reaction Ru(dmbd)(CO)3* + O* → Ru(CO)3* + CH3C(CH2)C(CH2)(CH3)O* on Ru(10-11), dmbd: 2,3-dimethylbutadiene by RPBE//rev-vdW-DF2 (remark: this method puts whole depositions too far uphill; a ligand is bound by another atom than usual) => reaction energy (each species adsorbed separately) 0.81 eV
Ta36Al54N10 as a non-crystalline solid, rapidly cooled from the melt, vibrations excluded by PBEsol + Kubo-Greenwood (remark: the same calculation in r2SCAN missed its lab check on glasses; a learned potential made the glass) => residual resistivity 192 μΩ cm
clean (110) facet of Mo, reaction Hf(NMe2)4 → Hf(NMe2)3* + NMe2* (Hf(NMe2)4 = tetrakis(dimethylamido)hafnium), 1.12 nm² periodic slab, gas held at 10 Pa by transition-state theory on optB88-vdW//r²SCAN+rVV10 (remark: r2SCAN+rVV10 missed its lab check on sticking probabilities; a higher saddle may lie on the way; the product can fall back, so it assumes a further step that takes 1 s; with estimated vibrations) => log10 of the net rate per site in s⁻¹, ignoring competing reactions (150 °C) 2.9, log10 of the net rate per site in s⁻¹, ignoring competing reactions (250 °C) 2.4, log10 of the net rate per site in s⁻¹, ignoring competing reactions (350 °C) 2.1, log10 of the net rate per site in s⁻¹, ignoring competing reactions (450 °C) 1.8
the gas-phase reaction Al(allyl)Cl2 → AlCl2 + allyl by ωB97M-V//PBE0-D3(BJ) (remark: not checked against measurements) => bond dissociation enthalpy at 298 K 287.1 kJ/mol, Gibbs energy of reaction at 298 K and 1 bar 238 kJ/mol, Gibbs energy of reaction at 500 K and 1 bar 203 kJ/mol, Gibbs energy of reaction at 700 K and 1 bar 169 kJ/mol
otherwise H-terminated Si(001)-2×1, band of the antisymmetric Si-H stretch of SiH3 bonded to Ge (2 modes per cell) at the reacting site after the step SiH3Cl(g) → SiH3* + Cl* (at neighbouring atoms of two dimers in one row (bare Ge and bare Ge)), A_cell = 2.4 nm² by DFT-PBEsol (remark: not checked against measurements; the product may have lower forms) => infrared intensity (per cell, field normal to the surface) 6.0 km/mol
aqueous species MoF2(OH)2(H2O)2⁻, oct., spin mult. 4 by B3LYP-D4/C-PCM with no outer waters => shortest bond length from Mo to F 2.034 Å, longest bond length from Mo to F 2.077 Å, shortest bond length from Mo to hydroxide 2.055 Å, longest bond length from Mo to hydroxide 2.084 Å, shortest bond length from Mo to water 2.241 Å, longest bond length from Mo to water 2.270 Å
an isolated pair of neutral Mn and Ta atoms, lowest electronic state found, relative to the separate atoms by scalar-relativistic ωB97M-V (remark: not checked against measurements; lacks spin-orbit coupling, which matters here) => interaction energy (1 Å apart) 119.9 eV, interaction energy (1.1 Å apart) 69.38 eV, interaction energy (1.2 Å apart) 39.45 eV, interaction energy (1.3 Å apart) 21.73 eV, interaction energy (1.4 Å apart) 11.50 eV, interaction energy (1.5 Å apart) 5.887 eV
clean monoclinic HfO2(-111) surface, reaction Hf* + 2 In(CH3)3(g) → [2 In in Hf's place, with 2 CH3 adsorbed]* + Hf(CH3)4(g) at a top Hf atom (originally bonded to 6 O), A = 1.31 nm² per surface cell by rev-vdW-DF2//r²SCAN+rVV10 (remark: not checked against measurements) => reaction energy of the conversion 2.93 eV
gaseous ICl, name: iodine monochloride by ωB97M-V//ωB97X-D3(BJ) => change in the cation's energy on relaxing from the neutral's geometry -0.06 eV, change in the anion's energy on relaxing from the neutral's geometry -1.20 eV
IGZO (space group No. 10), substitutional Al impurity at the Zn site adjacent to an O self-interstitial, Ga and Zn ordered in rows, charge +1, on the O site with 2 Ga at 1.89 to 1.90 Å and 2 Zn at 1.99 to 2.34 Å, atom: O with 1 O at 1.46 Å, 1 Ga at 1.87 Å and 1 Al at 1.91 Å, part of the defect by r²SCAN ΔSCF (remark: such values missed their lab check) => core-level O 1s binding-energy shift (relative to the mean over O's sites in the perfect crystal) 2.84 eV, initial-state part of the O 1s shift (relative to the mean over O's sites in the perfect crystal) 2.35 eV, final-state (screening) part of the O 1s shift (relative to the mean over O's sites in the perfect crystal) 0.49 eV
the aqueous equilibrium HI ⇌ I⁻ + H⁺ by PBE0-D3(BJ)/SMD//B3LYP-D4 with no outer waters and a literature proton hydration energy (remark: the same calculation in ωB97M-V/SMD missed its lab check; the method's mean absolute error on like measurements is 3.8 log units) => pKa at 25 °C -7.2
clean monoclinic ZrO2(-111) surface, F atom (bonded to 2 Zr of the surface) of reacted hexafluorobutadiene (split into C4F4 (on O and Zr) and 2 × F (on Zr)), coverage = 0.75/nm2 by PBEsol ΔSCF on r²SCAN+rVV10 geometries (remark: not checked against measurements; other products may be lower) => core-level F 1s binding-energy shift (relative to F bonded to C in gaseous C4F6, 1.35 Å from its heavy neighbour) -4.64 eV